Compound & Case & Theory & Remark & Electronic contribution to the mean static polarizability [Å^3] \\
\hline
gaseous GeH(SiH3) & name: hydrido(silyl)germanium & ωB97M-V without VV10//ωB97X-D3(BJ) & not checked against measurements & 10.4 \\
gaseous NbI2 & name: niobium diiodide & ωB97M-V without VV10//ωB97X-D3(BJ) & not checked against measurements & 17.7 \\
gaseous SeHPh & name: hydrido(phenyl)selenium & ωB97M-V without VV10//ωB97X-D3(BJ) & not checked against measurements & 14.9 \\
gaseous YFCl2 & name: dichlorofluoroyttrium & ωB97M-V without VV10//ωB97X-D3(BJ) & not checked against measurements & 9.32 \\